Computed values

With PBEsol ΔSCF on r2SCAN+rVV10 geometries, we obtain for a surface Mo atom (bonded to O and 10 Mo, and to Cl of the adsorbate; 1.1 Å below the adsorbate-free surface's top heavy atom; one of 5 alike) beside reacted MoCl5 (split into Cl4Mo (on Mo and O) and Cl (on Mo)) on Mo(110) with half a monolayer of O adsorbed at three-fold hollows in a (2×1) pattern (coverage 0.89 per nm²) (remark: its lab check passed, but had no case like this; other products may be lower) a core-level Mo 3d5/2 binding energy (from the Fermi level, calibrated to one measured line) of 228.06 eV and a core-level Mo 3d5/2 binding-energy shift (relative to the substrate's own line) of 0.17 eV.